First-principles data

We ran r2SCAN molecular dynamics on the recoil ejection of MoO from the surface of ML MoS2:O (O in place of S, 8.6 per nm²) (E_kick = 18.8 eV away from the surface along its normal, on MoO as a whole incl. bridging ligands, single run, 3 Mo-S, 2 Mo-O and 2 O-Mo anchoring bonds, Mo 1.63 Å below the topmost atom, 1.40 nm² cell, 0 K) and found that its F_restoring on MoO at t = 86.98 fs is 3.33 eV/Å, its F_restoring on MoO at t = 107.1 fs is 1.14 eV/Å, its F_restoring on MoO at t = 129.14 fs is 0.47 eV/Å, its F_restoring on MoO at t = 153.56 fs is 0.57 eV/Å, its F_restoring on MoO at t = 179.08 fs is 0.26 eV/Å and its F_restoring on MoO at t = 206.17 fs is 0.29 eV/Å.